First-principles data

Au4Cu (I4/mmm); PET-OMat-S (machine-learned potential) (remark: without LO-TO splitting); highest optical phonon frequency at Γ: 183 cm^-1